Cs3AsTe3 [No. 160], (31-42)-oriented surface by r2SCAN+rVV10 (remark: may be polar) → surface energy 0.31 J m-2